Calculated properties

Within GFN1-xTB (tight binding), alpha-silicon nitride (P31c, #159) (under uniaxial strain of -0.5% in the [0001] direction) is found to have an electron band mass of 0.87 m₀. Experimentally, Si3N4 (amorphous) has an electron mass of 0.5 m_e (film, approximate value).